{"compound": "Al3IrHf2", "space_group": "P63/mmc, #194", "method": "N12", "DOS within ~0.4 eV of EF [states/eV per atom]": 0.842}
{"compound": "Pt6Ba2GeAs", "space_group": "R-3m, #166", "system": "lead atom occupying an arsenic lattice site, 1 of 4 replaced", "method": "HSE06", "DOS within ~0.4 eV of EF [states/eV per atom]": 0.274}
{"compound": "Ga3Fe4V", "space_group": "I4/mmm, #139", "system": "cadmium atom occupying a gallium lattice site (site 2 of 2), 1 of 15 replaced", "method": "PBEsol", "DOS within ~0.4 eV of EF [states/eV per atom]": 0.939, "spin polarization ratio near the Fermi energy [%]": -36.82, "net spin magnetic moment per cell [μB]": 6.551, "largest atomic spin magnetic moment [μB]": 0.632}
{"compound": "InHfMg2", "space_group": "P4/mmm, #123", "method": "HSE06", "DOS within ~0.4 eV of EF [states/eV per atom]": 0.363}
{"compound": "Sb3AsTe3", "space_group": "C2/m", "system": "neutral Te-on-Sb antisite (site 3 of 3), 42-atom cell", "method": "rev-vdW-DF2", "DOS within ~0.4 eV of EF [states/eV per atom]": 0.268}
{"compound": "NbWMo2Te8", "space_group": "P-6m2", "system": "I substituting for Te (site 4 of 4), 1 in 32", "method": "HSE06", "remark": "doubtful: the cells may differ in a second way, such as a distortion that only some of them made, so their differences needn't come from the stated change", "DOS within ~0.4 eV of EF [states/eV per atom]": 0.235}
{"compound": "Fe2NbZrAsP", "space_group": "Pmn21, #31", "method": "HSE06", "DOS within ~0.4 eV of EF [states/eV per atom]": 0.433}
{"compound": "InCuPtHf", "space_group": "F-43m, #216", "system": "neutral boron interstitial, supercell size: 32 atoms", "method": "BEEF-vdW", "DOS within ~0.4 eV of EF [states/eV per atom]": 0.371}